DFT results

single interstitial Ag atom in a-GeSe, charge state q = -1, electron chemical potential at midgap, average over the cells' most stable sites by DFT (r2SCAN) (remark: not checked against measurements; a learned potential made the glass) => heat of solution relative to bulk Ag 0.09 eV, formation energy with μ_Ag set to the energy of an isolated Ag atom -2.78 eV